Calculated properties

* gaseous LaBr2⁺, singlet, cation of: lanthanum dibromide: ωB97X-D3(BJ) La-Br distance (center to ligand) 2.618 Å, Br-La-Br angle 108 degrees